DFT results

When orthorhombic Bi2O2(SO4) in No. 62 is calculated with r2SCAN+rVV10, the volume is 13 A^3/atom.
We ran the RPA on formation and cohesion (on r2SCAN's orbitals) on tetragonal Ni6AlTe2 in No. 107 and found that its RPA energy of formation ΔE_f is -0.26 eV atom⁻¹ and its RPA cohesive energy is 3.95 eV atom⁻¹.
When monoclinic CsNi2As2 in No. 12 is calculated with r2SCAN+rVV10, the volume is 23 A^3/atom.
When monoclinic silver(II,III) oxide in No. 14 is calculated with r²SCAN, the mass per unit volume is 7.04 g/cm³, the energy relative to the most stable decomposition products is 45 meV/atom, the E_coh is 2.95 eV atom⁻¹ and the DOS at E_F is 0.38 per eV per atom.
When K2Cu2Te5 in Cmcm is calculated with r2SCAN+rVV10, the bulk modulus K is 28 GPa.
We ran r²SCAN on orthorhombic Nb36IrSi23 in No. 25 and found that its G is 120 GPa and its Young's modulus is 301 GPa.
When the hexagonal Hf3V2Ge3(10-10) surface in No. 193 is calculated with r²SCAN, the adsorption energy of the undissociated NH3 molecule with the r²SCAN meta-GGA is -0.94 eV.
We ran r2SCAN+rVV10 on the orthorhombic HfZr2O(001) surface in No. 52 and found that its specific surface energy is 2.2 J m-2.
When the trigonal Sc18Mo2TeO36(0001) surface in No. 147 is calculated with r²SCAN, the ionisation energy is 6.9 eV.
When rhombohedral NaBa3VO6 in No. 167 is calculated with HSE06, the calculated minimum vertical gap between the valence and conduction bands is 3.35 eV and the calculated band gap with SOC is 3.35 eV.
We ran r²SCAN on a neutral Te vacancy in rhombohedral CuGeAsTe in No. 160 and found that its total magnetic moment difference (cell with one vacancy minus perfect cell) is 0.00 μ_B.
When CoNiSb6 in C2/m is calculated with r²SCAN, the magnetization M is 0.0 Bohr magnetons per atom.